Ru thermal ALD on Ru(0001) with Ru(CH2CHCHCH2)(CO)3 as the precursor and O2 as the co-reactant, doses: 10 Pa for 2 s then 100 Pa for 10 s, with 5 s purges; a mean-field microkinetic model on RPBE//rev-vdW-DF2 (worse than guessing on published processes) (remark: this model missed its lab check; the precursor already loosens a ligand as it lands; the model has no sink for the precursor's carbon, so any that stays limits growth; self-limited growth); net GPC (Ru, 200 °C): 2.3 atoms/nm²; net GPC (Ru, 300 °C): 4.5 atoms/nm²; net GPC (Ru, 400 °C): 4.4 atoms/nm²
thermal ALD growth of RuSi by successive exposure of Ru/Si-terminated CsCl-type RuSi(110) to Ru3(CO)12, SiHCl3 and finally H2, doses: 10 Pa for 2 s then 100 Pa for 10 s then 100 Pa for 10 s, with 5 s purges; a mean-field microkinetic model on r²SCAN+rVV10//rev-vdW-DF2 (worse than guessing on published processes) (remark: this model missed its lab check; growth from the precursor alone may be false; the model has no sink for the precursor's carbon, so any that stays limits growth; no growth of RuSi, with solid SiO2 favoured; that may be false, as this functional puts deposition too far uphill; not yet steady); net GPC (Ru, 100 °C): 0.14 atoms/nm²; net GPC (Si, 100 °C): 0.021 atoms/nm²